DFT results

Crystal; Space group; System; Theory; Remark; Result
ordered Mg2Zn0.5Cd0.5As2; Cm; -; HSE; -; calculated smallest direct gap 1.259 eV
Ca2Cl3F; Pmn21; -; GGA-PBEsol; -; bulk modulus 31 GPa
ordered In0.125Ga0.375Al0.5As; R3m; -; MACE-MPA-0 (machine-learned potential); -; lowest optical phonon at the zone centre (negative if imaginary) 28.08 cm⁻¹
BaMgTe2; Cmcm; -; evGW0@r2SCAN; -; calculated smallest direct gap 2.886 eV
AlMgPt2Sc; I-4m2; -; GGA-PBEsol; -; "density of states within about 0.2 eV of the Fermi level 0.528 states/eV per atom; elastic constant C11 117.0 GPa; elastic constant C12 121.1 GPa; elastic constant C13 107.3 GPa; elastic constant C33 232.7 GPa; elastic constant C44 18.05 GPa"
InLuOY2; P4/mmm; -; mBEEF; -; density of states within about 0.2 eV of the Fermi level 0.640 states/eV per atom
GePdY2; Amm2; -; GGA-PBEsol; -; "density of states within about 0.2 eV of the Fermi level 0.523 states/eV per atom; mean Fermi velocity 3.257 10⁵ m/s; shear modulus (Hill average) 38.02 GPa; Young's modulus (Hill average) 99.68 GPa; Drude plasma energy (mean over directions) 2.704 eV; resistivity times mean free path, ρλ (mean over directions) 26.19 10⁻¹⁶ Ω m²"
Ta3Ru; Fm-3m; -; PET-MAD-S 1.6 (machine-learned potential); -; energy relative to the P4/mmm structure 47.98 meV/atom
MoS6W2; Cm; -; HSE12s; -; calculated band gap 1.42 eV
Tl6Si5; R-3c; -; DFT-LDA; -; density of states within about 0.4 eV of the Fermi level 0.326 states/eV per atom
ordered HgSn0.5Ge0.5As2; I-42m; -; TM; -; volume 26.6 Å³ per atom
In3Zr; I4/mmm; biaxial ε∥ = +1.2%, (001) plane; DFT-LDA; -; lowest optical phonon at the zone centre (negative if imaginary) 76.84 cm⁻¹
InPdZr2; P4/mmm; -; r2SCAN+D3(BJ); -; "resistivity times mean free path, ρλ (in the basal plane) 11.52 10⁻¹⁶ Ω m²; resistivity times mean free path, ρλ (along c) 13.58 10⁻¹⁶ Ω m²"
In2LiPt; Fm-3m; -; GGA-PBEsol; -; "density of states within about 0.2 eV of the Fermi level 0.251 states/eV per atom; mean Fermi velocity 10.83 10⁵ m/s; shear modulus (Hill average) 35.45 GPa; Young's modulus (Hill average) 95.05 GPa; elastic constant C11 119.4 GPa; elastic constant C12 89.52 GPa"
AlLu2O6Sn3; C2/m; -; MACE-MPA-0 (machine-learned potential); -; lowest optical phonon at the zone centre (negative if imaginary) 48.11 cm⁻¹
Zn2Si; Fm-3m; -; DFT-LDA; -; "density of states within about 0.2 eV of the Fermi level 0.215 states/eV per atom; mean Fermi velocity 10.32 10⁵ m/s; shear modulus (Hill average) 23.86 GPa; Young's modulus (Hill average) 65.79 GPa; elastic constant C11 111.9 GPa; elastic constant C12 79.66 GPa"
Ag3Sb; Pmmn; -; vdW-DF-cx; without LO-TO splitting; top optical phonon 157 cm⁻¹
O6Sc2Zn3; R3m; -; DFT-LDA; -; calculated smallest direct gap 1.978 eV
BeHg4Se5; I-4; under biaxial strain of +2% in the (001) plane, other dimensions fixed; GGA-PBEsol; -; calculated band gap 0.00 eV
beta-As2Te3; R-3m; under biaxial strain of +1.6% in the (0001) plane, other dimensions fixed; PET-OMAD-S+D3(BJ) (machine-learned potential); -; "energy relative to the unstrained cell 4.890 meV/atom; mean in-plane stress, positive in tension 1.827 GPa"
InP; Cmc21; -; PET-MAD-S 1.6 (machine-learned potential); -; highest zone-centre vibration of the computed cell 322.1 cm⁻¹
AgSr2Zn; Amm2; -; GGA-PBEsol; without LO-TO splitting; top optical phonon 138 cm⁻¹
P2ScTi2Zr; I4mm; -; HSE; without LO-TO splitting; top optical phonon 384 cm⁻¹
Cl3IInNaRb2; Pm; -; GGA-PBEsol; -; static permittivity 10.5
V2Ag3Au5; Amm2; -; GGA-PBEsol; doubtful; elastic Debye temperature 221.0 K
In4GaN5; I-4; -; TASK; -; mean electron mass 0.07 electron masses
CdRhRuSn; F-43m; -; rev-vdW-DF2; -; "elastic constant C44 86.23 GPa; Poisson's ratio (Hill average) 0.315; longitudinal speed of sound in a polycrystal 4.974 km/s; transverse speed of sound in a polycrystal 2.586 km/s; elastic Debye temperature 339.2 K"
Cu3Pt2; R-3m; biaxial ε∥ = -1.2%, (0001) plane; r²SCAN; -; "lattice constant a 2.660 Å; lattice constant c 32.02 Å; density 14.74 g/cm³; mean distance to the nearest neighbour 2.592 Å; shortest distance from Pt to its first shell of neighbours 2.659 Å; longest distance from Pt to its first shell of neighbours 2.672 Å"
ordered In0.2Sc0.2Al0.6N; R3m; -; PBE0; -; calculated band gap 3.39 eV
Lu4N2O3; C2/m; -; DFT-LDA; doubtful: it includes the strain energy of another functional's geometry; energy of formation -2.91 eV per atom
BrO4Sb2Tl; P4/mmm; -; r²SCAN; -; energy of formation -1.18 eV per atom
CdPbSn2Te4; C2/m; -; GGA-PBEsol; -; bulk modulus 48 GPa